Calculated properties

| Compound | Space group | Case | Method | Remark | Result | experiment |
|---|---|---|---|---|---|---|
| Sr2Ca2Sb2Se | I4/mmm | - | BEEF-vdW | - | harmonic mean of the directional hole effective masses 0.324 m₀ | - |
| InGaSSe | P63mc | - | rev-vdW-DF2 | - | harmonic mean of the directional hole effective masses 0.259 m₀ | - |
| KNaTlPO4 | I-4 | - | PBEsol | doubtful | harmonic mean of the directional hole effective masses 1.298 m₀ | - |
| ZrTiGe2O8 | I-4 | - | PBEsol | doubtful | harmonic mean of the directional hole effective masses 1.543 m₀ | - |
| RbNaZn3O4 | Cm | - | PBEsol | doubtful | harmonic mean of the directional hole effective masses 1.052 m₀ | - |
| C7H4Br2O | P21/m | +3% biaxial strain in the (010) plane, other dimensions held | LDA | - | harmonic mean of the directional hole effective masses 1.671 m₀ | - |
| ZnHfSe3 | R-3 | at 6 GPa | PBEsol | - | harmonic mean of the directional hole effective masses 0.326 m₀ | - |
| lithium metaaluminate | P63/mmc | at 12 GPa | GLLB-SC | - | harmonic mean of the directional hole effective masses 1.397 m₀ | - |
| Cs3TaSe4 | I-42m | - | LDA | - | harmonic mean of the directional hole effective masses 2.073 m₀ | - |
| Rb5CuBiAs | R3m | - | r2SCAN | - | harmonic mean of the directional hole effective masses 1.260 m₀ | - |
| MgZnSn2P4O16 | C2/m | +3% biaxial strain in the (001) plane | r2SCAN | - | harmonic mean of the directional hole effective masses 2.345 m₀; strain energy 16.53 meV per atom; average in-plane normal stress (+ tensile, − compressive) 7.761 GPa | - |
| SrHOCl | P63mc | +0.75% biaxial strain in the (11-20) plane | PBEsol | doubtful | harmonic mean of the directional hole effective masses 3.765 m₀ | - |
| C5H4P2O3Te2 | P-1 | - | LDA | - | harmonic mean of the directional hole effective masses 1.098 m₀ | - |
| Pb3Sn3Se2Te4 | C2/m | - | r2SCAN | doubtful: the gap is so narrow that the bands may be inverted | harmonic mean of the directional hole effective masses 0.064 m₀ | - |
| C16H11BrO | P1 | - | LDA | - | harmonic mean of the directional hole effective masses 2.828 m₀ | - |
| KTlAu2I4 | I222 | - | r2SCAN | - | harmonic mean of the directional hole effective masses 1.911 m₀ | - |
| Se | C2/c | -0.5% biaxial strain in the (001) plane | r2SCAN+D3(BJ) | - | harmonic mean of the directional hole effective masses 1.456 m₀; strain energy 0.162 meV per atom; average in-plane normal stress (+ tensile, − compressive) -0.127 GPa | unstrained Se (trigonal, P3121): hole mass = 1.4 m_e (density-of-states) |
| phosphonium bromide | P4/nmm | - | EV93 | - | harmonic mean of the directional hole effective masses 2.580 m₀ | - |
| C24H16S2 | P21/c | at 1.5 GPa | r2SCAN+D3(BJ)-ATM | - | harmonic mean of the directional hole effective masses 2.407 m₀ | - |
| Mg2PtO4 | Cmmm | - | PBEsol | - | harmonic mean of the directional hole effective masses 1.602 m₀; G_VRH 68.10 GPa; aggregate Young's modulus Y (VRH) 171.0 GPa; Poisson's ratio (Voigt–Reuss–Hill average) 0.255; polycrystalline longitudinal sound velocity 5.604 km/s | - |
| Ag6AsPO8 | R3 | -4.5% biaxial strain in the (10-10) plane | r2SCAN | doubtful: the cells may differ in a second way, such as a distortion that only some of them made, so their differences needn't come from the stated change | harmonic mean of the directional hole effective masses 3.316 m₀ | - |
| C10H10Cl4N2Pt | C2/m | at 3 GPa | r2SCAN+D3(BJ) | doubtful | harmonic mean of the directional hole effective masses 4.099 m₀ | - |
| Al4SnSiSe2 | I-4 | - | mBJ | - | harmonic mean of the directional hole effective masses 0.538 m₀ | - |
| Mg2Nb2O7 | C2/m | - | r2SCAN | - | harmonic mean of the directional hole effective masses 1.514 m₀ | - |
| Cu2InGaS4 | I-42m | at 3 GPa | mBJ | - | harmonic mean of the directional hole effective masses 0.699 m₀ | - |
| Y2InGaAl3As7 | Cm | - | r2SCAN | - | harmonic mean of the directional hole effective masses 0.834 m₀ | - |
| Ca2UCdO6 | Fm-3m | - | SCAN+rVV10 | doubtful | harmonic mean of the directional hole effective masses 1.103 m₀ | - |
| scheelite-type calcium selenate | - | - | LDA | doubtful | harmonic mean of the directional hole effective masses 2.724 m₀ | - |
| ZnAl2O4 spinel | Fd-3m | +4.5% shear strain between [001] and [110] | LDA | - | harmonic mean of the directional hole effective masses 0.899 m₀ | - |
| C2H3N5O2 | P212121 | - | optB86b-vdW | doubtful | harmonic mean of the directional hole effective masses 5.022 m₀ | - |
| ZnAs2Te | R3m | - | rVV10 | - | harmonic mean of the directional hole effective masses 0.223 m₀ | - |
| C4F6 | R-3m | at 4.5 GPa | r2SCAN+D3(BJ) | doubtful | harmonic mean of the directional hole effective masses 5.199 m₀ | - |